DFT results

Ca6Zn3Ga5 (Pmm2); r2SCAN+rVV10; magnetic moment 0.00 Bohr magnetons per atom
orthorhombic strontium azide (Sr(N$_{3}$)$_{2}$) (Fddd); r²SCAN; E$_{form}$ -0.23 eV atom⁻¹ [measured: formation enthalpy 0.01 eV/atom]
tetragonal C$_{5}$Hf$_{4}$Np (I4/mmm); time-dependent LDA; TDDFT principal electron energy-loss peak position 22.1 eV
hexagonal GdGeH$_{2}$Ni (P6$_{3}$/mmc); r²SCAN; average volume per atom 11.8 Å3/atom